According to DFT-PBEsol, Ca3 Hf1 O8 Sr3 in C2/m, no. 12 (-2% uniaxial deformation along [001]) has a calculated minimum direct band gap of 3.747 eV.
According to OFR2, Ni3 W1 in P2$_{1}$/m, no. 11 (remark: doubtful: it includes the strain energy of another functional's geometry) has a ΔH$_{f}$ of -0.10 eV per atom.
According to DFT-HSE06, PdNb2Te6 in C2/m has a calculated energy band gap of 0.00 eV.
At the DFT-r2SCAN level, Co1 Hf2 Sn2 Zr4 in Amm2, no. 38 shows a bulk modulus of 120 GPa.
At the DFT-PBEsol level, Al3 Fe1 Ga3 Hg2 in P$\bar{6}$2m, no. 189 shows a ΔH$_{f}$ of -0.05 eV per atom.
At the GLLB-SC level, Ge1 O8 Ti2 Zr1 in Cm, no. 8 (at a pressure of 10 GPa) shows a calculated minimum direct band gap of 5.223 eV.
At the MS0 level, Ca1 Pd1 Sn1 in P2$_{1}$/c, no. 14 shows an electronic DOS in a window of about ±0.4 eV centered on the Fermi energy of 0.395 states/eV per atom.
According to DFT-PBEsol, Br1 F2 Rb1 in R$\bar{3}$m, no. 166 (in the unit cell of CsBrF$_{2}$) has an electron band mass of 1.20 m_0.